Simulation summary

With r2SCAN+U, we obtain for double perovskite Ca2CoTeO6 (600 K) a lattice contribution to the thermal conductivity of 2.7 W/(m K), a kL (no isotope scattering) of 2.7 W/(m K), a lattice thermal conductivity κL for 100 nm grains of 2.4 W/(m K), a thermal diffusivity due to phonons of 0.84 mm²/s, a CV/V of 3.27 MJ/(m³ K) and a heat-capacity-weighted anharmonic phonon linewidth as a percentage of frequency of 4.9.
With r2SCAN+U+rVV10, we obtain for NiCo3O8 (R-3m) (600 K) a lattice contribution to the thermal conductivity of 59 W/(m K), a kL (no isotope scattering) of 60 W/(m K), a lattice thermal conductivity κL for 100 nm grains of 36 W/(m K), a thermal diffusivity due to phonons of 16 mm²/s, a CV/V of 3.75 MJ/(m³ K) and a heat-capacity-weighted anharmonic phonon linewidth as a percentage of frequency of 0.62.
Calculations on LiFeSe4O10 (Pnc2) (300 K) with r2SCAN+U yield a κph ∥ a of 1.5 W/(m K), a b-axis lattice thermal conductivity of 2.3 W/(m K) and a lattice thermal conductivity along the c axis of 1.3 W/(m K).
With r2SCAN+U, we obtain for SrCr2O4 (Pmmn) (at 600 K) a lattice contribution to the thermal conductivity of 7.3 W/(m K), a kL (no isotope scattering) of 7.4 W/(m K), a lattice thermal conductivity κL for 100 nm grains of 5.9 W/(m K), a thermal diffusivity due to phonons of 2.4 mm²/s, a CV/V of 3.05 MJ/(m³ K) and a heat-capacity-weighted anharmonic phonon linewidth as a percentage of frequency of 1.6.
With r2SCAN, we obtain for Ba2Pd(AsO4)2 (C2/m) (600 K) a κph ∥ a of 1.3 W/(m K), a b-axis lattice thermal conductivity of 1.7 W/(m K) and a lattice thermal conductivity along the c axis of 1.2 W/(m K).
Calculations on BaLa2Se4 (Pnma) (300 K) with r2SCAN+rVV10 yield a lattice contribution to the thermal conductivity of 1.5 W/(m K), a kL (no isotope scattering) of 1.5 W/(m K), a lattice thermal conductivity κL for 100 nm grains of 1.2 W/(m K), a thermal diffusivity due to phonons of 1.1 mm²/s, a CV/V of 1.30 MJ/(m³ K) and a heat-capacity-weighted anharmonic phonon linewidth as a percentage of frequency of 1.4.
Calculations on SmRhO3 (Pnma) (300 K) with r2SCAN yield a lattice contribution to the thermal conductivity of 7.4 W/(m K), a kL (no isotope scattering) of 7.5 W/(m K), a lattice thermal conductivity κL for 100 nm grains of 5.1 W/(m K), a thermal diffusivity due to phonons of 2.7 mm²/s, a CV/V of 2.74 MJ/(m³ K) and a heat-capacity-weighted anharmonic phonon linewidth as a percentage of frequency of 1.7.
With r2SCAN, we obtain for ScIn(PO4)2 (I-4m2) (at 300 K) a κph ∥ a of 8.8 W/(m K), a b-axis lattice thermal conductivity of 8.8 W/(m K) and a lattice thermal conductivity along the c axis of 11 W/(m K).